We ran transition-state theory on HSE06-D3(BJ)//r2SCAN+rVV10 on the reaction N-H* + Hf(NMe2)4 → N-Hf(NMe2)3* + HNMe2 (Hf(NMe2)4 = tetrakis(dimethylamido)hafnium) at a full inhibitor layer of butyltrihydroxysilane (bound by Si(nBu)(OH)3 + NH2* → SiC4H11O3* + NH3; 3.4 per nm²), less one molecule per cell, on non-crystalline Si<sub>3</sub>N<sub>4</sub> with 4.3 surface NH<sub>2</sub> and 4.3 surface NH per square nanometer (cell footprint 1.16 nm², gas pressure set to 10 Pa) (remark: not checked against measurements; an unconfirmed saddle; its edge-sharing tetrahedra may be unusually reactive; one patch of a glass that a learned potential made; the reference layer relaxed to a lower form; the slab has a lower form; with estimated vibrations) and found that its log10 of the surface reaction rate constant relative to the adsorbed state, k in s⁻¹, T = 250 °C is -5.9.
When the reaction WF6 → WF5* + F* at a full inhibitor layer of acetic acid (bound by AcOH + OH* → C2H3O2* + H2O; 3.4 per nm²), less one molecule per cell, on non-crystalline SiO<sub>2</sub> with 4.1 surface OH groups per square nanometer (cell footprint 1.45 nm², gas pressure set to 10 Pa) is calculated with transition-state theory on ωB97M-V//r2SCAN+rVV10 (remark: not checked against measurements; one patch of a glass that a learned potential made; the slab has a lower form; with estimated vibrations), the log10 of the surface reaction rate constant relative to the adsorbed state, k in s⁻¹, T = 400 °C is 1.7.
When the reaction Ru(tmm)(CO)3 → Ru(tmm)(CO)2* + CO (Ru(tmm)(CO)3 = tricarbonyl(trimethylenemethane)ruthenium) at a full inhibitor layer of butylphosphonic acid (bound by BuPO3H2 + OH* → PC4H10O3* + H2O; 3.3 per nm²) on non-crystalline HfO<sub>2</sub> with 6.7 surface OH groups per square nanometer (cell footprint 1.19 nm², gas pressure set to 10 Pa) is calculated with transition-state theory on rev-vdW-DF2//r2SCAN+rVV10 (remark: not checked against measurements; a higher saddle may lie on the way; an unconfirmed saddle; an upper limit; one patch of a glass that a learned potential made; with estimated vibrations), the log10 of the surface reaction rate constant relative to the adsorbed state, k in s⁻¹, T = 250 °C is -19.0.